{"compound": "amorphous HfO2 surface with an OH density of 6.7 nm⁻²", "system": "reaction C8H11O3Si* + H* → C8H12O3Si at a full inhibitor layer of trimethoxy(phenyl)silane (bound by SiPh(OMe)3 + H* → SiC8H11O2* + CH4O; 2.5 per nm²), 1.19 nm² supercell", "method": "optB88-vdW//r2SCAN+rVV10", "remark": "r2SCAN+rVV10 missed its lab check on layers' densities and losses; one patch of a glass that a learned potential made", "reaction energy before product desorption [eV]": 0.78, "ΔE_rxn (separated products) [eV]": 2.36, "product desorption energy [eV]": 1.58}